First-principles data

Compound	Symmetry	Case	Method	Result
wurtzite aluminium antimonide (10$\bar{1}$0) surface	P6$_{3}$mc	film thickness 11.4 Å	PET-OMat-S (machine-learned potential)	surface energy 0.48 J/m²
antimony sulfide bromide	Pnma	substitutional chlorine impurity at the bromine site, on 1 of 8 sublattice sites	MACE-MPA-0+D3(BJ) (machine-learned potential)	substitution energy -0.17 eV